We ran PET-MAD-S 1.6 (machine-learned potential) on the (112̄0) Mg₂HgZnTe₄ surface [P3m1] (slab thickness = 9.0 Å) and found that its γ_surf is 0.3 J m-2.